First-principles data

the reaction CO* → C* + O* on Si-terminated NbSi2(10-12) precovered with 13.7 Si per nm² (1.53 nm² cell) was studied in r²SCAN+rVV10//rev-vdW-DF2 (remark: the same calculation in rev-vdW-DF2 missed its lab check on clean surfaces' barriers; the layer has a lower arrangement that the search missed; the surface itself rearranges), where its reverse activation barrier from the separately adsorbed products equals 2.37 eV, its energy of the activated complex relative to the reactant in the gas phase equals -0.52 eV and its difference in gas-referenced transition-state energy between the covered and clean surfaces (covered − clean) equals -0.20 eV.

Within optB88-vdW//rev-vdW-DF2, the reaction Si2H6* + Cl* → SiH3SiH2* + HCl* on Ni-terminated δ-Ni2Si(100) (axes b < a < c) precovered with 5.7 Cl per nm² (in-plane cell area 1.05 nm²) (remark: the same calculation in rev-vdW-DF2 missed its lab check on clean surfaces' barriers; an adsorbed state may be short-lived; the layer rearranges into a higher form than its reference, and a lower one may exist; an adsorbate has partly split) is found to have a reverse activation barrier from the separately adsorbed products of 1.38 eV.

the reaction CH3CH2OH* + F* → CH3CH2O* + HF* on Rh(111) precovered with 9.9 F per nm² (1.01 nm² cell) was studied in optB88-vdW//rev-vdW-DF2 (remark: the same calculation in rev-vdW-DF2 missed its lab check on clean surfaces' barriers; an adsorbed state may be short-lived), where its reverse activation barrier from the separately adsorbed products equals 1.11 eV.

the SiH$_2$I$_2$* → SiHI$_2$* + H* elementary reaction on Si-terminated PtSi ((011) facet, axes b < a < c) with an Si precoverage of 15.8 per nm² (in-plane cell area 1.58 nm²) was studied in optB88-vdW//rev-vdW-DF2 (remark: the same calculation in rev-vdW-DF2 missed its lab check on clean surfaces' barriers; the surface itself rearranges; the layer rearranges into a lower form than its reference; an adsorbed state may be short-lived; the search may have missed a lower arrangement of the layer), where its reverse activation barrier from the separately adsorbed products equals 1.98 eV.

Within r²SCAN+rVV10//rev-vdW-DF2, N$_2$O* → NO* + N* on ethylbenzene-precovered Mo(110) (1.7 molecules/nm²) (1.75 nm² cell, PhEt: ethylbenzene) (remark: the same calculation in rev-vdW-DF2 missed its lab check on clean surfaces' barriers; the search may have missed a lower arrangement of the layer) is found to have a reverse activation barrier from the separately adsorbed products of 2.90 eV and an energy of the activated complex relative to the reactant in the gas phase of -2.68 eV.

Within optB88-vdW//rev-vdW-DF2, the elementary step HCHO* ⟶ HCO* + H* on a Ru(0001) surface precovered with 2,4-dimethylpentadienyl (C7H11) at 1.3 nm⁻² (1.59 nm² cell, dmpd: 2,4-dimethylpentadienyl) (remark: the same calculation in rev-vdW-DF2 missed its lab check on clean surfaces' barriers; an adsorbed state may be short-lived) is found to have a reverse activation barrier from the separately adsorbed products of 0.69 eV.

SiH$_3$CH$_3$* dissociation to CH$_3$* and SiH$_3$* on the Si-terminated TaSi$_2$(10-12) surface at a precoverage of 6.5 I nm⁻² (in-plane cell area 1.53 nm²) was studied in rev-vdW-DF2 (remark: this method missed its lab check on clean surfaces' barriers; the surface itself rearranges; the layer rearranges into a higher form than its reference, and a lower one may exist; an adsorbed state may be short-lived; the barrier may be far too high, as the path may not begin at the reactant's lowest pose; the search may have missed a lower arrangement of the layer; only an estimate, as no saddle converged), where its reverse activation barrier from the separately adsorbed products equals 0.49 eV.

the reaction CH3CH2I* → CH3CHI* + H* on Ir(111) precovered with 2.9 PF3 per nm² (1.03 nm² cell) was studied in optB88-vdW//rev-vdW-DF2 (remark: the same calculation in rev-vdW-DF2 missed its lab check on clean surfaces' barriers; an adsorbed state may be short-lived; further bonds break past the saddle), where its reverse activation barrier from the separately adsorbed products equals 0.82 eV.

the dissociation of SiH$_3$CH$_3$* into CH$_3$* and SiH$_3$* on the Si-terminated CoSi$_2$(111) slab precovered by CH$_2$CHCH$_2$ at 6.3 per nm² (in-plane cell area 1.12 nm²) was studied in RPBE//rev-vdW-DF2 (remark: the surface itself rearranges; the layer rearranges into a higher form than its reference, and a lower one may exist; the barrier may be too high, as the path starts above the reactants' lowest state; a structure isn't fully relaxed; the search may have missed a lower arrangement of the layer; the barrier may be too low, as DFT didn't follow the whole path), where its reverse activation barrier from the separately adsorbed products equals 2.74 eV.

SiH$_2$I$_2$* → SiH$_2$I* + I* on the Si-terminated tetragonal WSi$_2$(112) surface with 9.6 CO/nm² preadsorbed (in-plane cell area 1.24 nm²) was studied in RPBE//rev-vdW-DF2 (remark: the surface itself rearranges; the layer rearranges into a lower form than its reference; an adsorbed state may be short-lived; the layer has a lower arrangement that the search missed; the barrier may be too high, as the path starts above the reactants' lowest state; counts from the reactant's rearranged layer; the top may be too high, as its layer is in a higher form than the reactant's; the search may have missed a lower arrangement of the layer; may include a further rebuilding of the surface; the layer is metastable; only an estimate, as no saddle converged), where its reverse activation barrier from the separately adsorbed products equals 2.80 eV.

Within optB88-vdW//rev-vdW-DF2, the reaction Si2H6* + F* → SiH3SiH2* + HF* on Si-terminated IrSi(011) (axes b < a < c) precovered with 5.1 F per nm² (1.57 nm² cell) (remark: the same calculation in rev-vdW-DF2 missed its lab check on clean surfaces' barriers; a bond is so stretched that an adsorbate may be little more than its pieces; the barrier may be too high, as the path starts above the reactants' lowest state; the saddle has no imaginary mode on a rigid slab; DFT didn't follow the whole path) is found to have a reverse activation barrier from the separately adsorbed products of 1.84 eV.

the reaction Si3H8* → SiH3SiH2* + SiH3* on Ni/Si-terminated NiSi(111) precovered with 8.6 CO per nm² (1.16 nm² cell) was studied in RPBE//rev-vdW-DF2 (remark: the surface itself rearranges; the layer rearranges into a higher form than its reference, and a lower one may exist; the barrier may be too high, as the path starts above the reactants' lowest state), where its reverse activation barrier from the separately adsorbed products equals 3.46 eV.

CoCl$_2$* → CoCl* + Cl* on Co/Si-terminated CoSi(100) with 6.8 preadsorbed CH$_3$ per nm² (in-plane cell area 1.17 nm²) was studied in r²SCAN+rVV10//rev-vdW-DF2 (remark: the same calculation in rev-vdW-DF2 missed its lab check on clean surfaces' barriers; the energy of spin polarization is rev-vdW-DF2's; the layer rearranges into a higher form than its reference, and a lower one may exist; the barrier may be too high, as the path starts above the reactants' lowest state; the slab's lower magnetic state isn't used), where its reverse activation barrier from the separately adsorbed products equals 1.17 eV.

the reaction Si3H8* → SiH3SiH2* + SiH3* on Si-terminated tetragonal MoSi2(112) precovered with 4.0 N(CH3)2 per nm² (1.24 nm² cell) was studied in rev-vdW-DF2 (remark: this method missed its lab check on clean surfaces' barriers; an adsorbed state may be short-lived; only an estimate, as no saddle converged), where its reverse activation barrier from the separately adsorbed products equals 1.95 eV.

the splitting of surface-bound N(CH$_3$)$_2$ into adsorbed CH$_3$NCH$_2$ and one hydrogen adatom on the aluminum-terminated (110) face of Al$_3$Ti precovered with 11.4 carbon atoms per square nanometer (in-plane cell area 1.4 nm²) was studied in optB88-vdW//rev-vdW-DF2 (remark: the same calculation in rev-vdW-DF2 missed its lab check on clean surfaces' barriers; the surface itself rearranges; the barrier may be too high, as the path starts above the reactants' lowest state; may include a further rebuilding of the surface), where its reverse activation barrier from the separately adsorbed products equals 0.85 eV.

the dissociation of adsorbed Ru(PF$_3$)$_2$ into adsorbed Ru(PF$_3$) and PF$_3$ on the Ru/Si-terminated (110) surface of CsCl-structured RuSi bearing 14.4 Si atoms per nm² (in-plane cell area 0.97 nm²) was studied in RPBE//rev-vdW-DF2 (remark: an adsorbed state may be short-lived; the barrier may be too high, as the path starts above the reactants' lowest state; the surface itself rearranges), where its reverse activation barrier from the separately adsorbed products equals 1.31 eV.